formula  symmetry  functional  computed band gap [eV]
Cu₁₅Zn₈InSi₈Te₁₆S₁₆  No. 1  r2SCANh  1.26